Simulation summary

| compound | system | functional | remark | E_ads before reaction (negative = bound) [eV] | energy of the separated products relative to the separated reactants [eV] | energy of reaction with all products still adsorbed, relative to the isolated reactants [eV] | desorption energy of the gas-phase product [eV] |
|---|---|---|---|---|---|---|---|
| α-cristobalite SiO2(101) surface with 4.9 single silanol groups/nm² | reaction O-H* + WCl6 → O-WCl5* + HCl (first ligand exchange), lateral cell size 1.63 nm² | HSE06-D3(BJ)//r2SCAN+rVV10 | not checked against measurements | -0.66 | -0.83 | -1.05 | 0.22 |